| Compound | Space group | Case | Theory | Result |
|---|---|---|---|---|
| (01-12) Ba₃Ta₂VO₉ surface | P-3m1 | slab: large | the study of adsorption in HSE06 (starting from r²SCAN's structures) | CO adsorption energy (HSE06) -0.89 eV |
| LiLa4Au2As8 | P1 | - | DFT (r2SCAN) | shear modulus 38 GPa; Young's modulus 96 GPa |
| ordered Cs₀.₅Rb₀.₅LaThTiO₆ | P-4 | - | DFT (r2SCAN) | calculated E_gap 3.27 eV |
| CuPt₇Sn₈Te₈ | P1 | - | r²SCAN+rVV10 | volume per atom 23.5 Å^3/atom |
| Sr₈GaV₃O₁₆ | C2/m | - | r²SCAN+U | density 5.30 g cm⁻³; decomposition energy ΔEd (compound minus competing phases) 15 meV atom⁻¹ |
| HgBeS₂ | I-42d | - | r²SCAN+rVV10 | net magnetic moment μ 0.00 Bohr magnetons per atom |
| magnesium indium selenide (MgIn₂Se₄) | I-4 | (110)-oriented surface | the study of adsorption in HSE06+D4 (starting from r²SCAN+rVV10's structures) | energy of adsorption of hydrogen from D4-corrected HSE06 0.46 eV |
| AlIrI₂Br₄ | P-1 | Be at the Al position | r²SCAN+rVV10, against HSE06's band edges | acceptor CTL w.r.t. VBM 1.28 eV; deepest defect level measured from the nearest band edge 1.28 eV |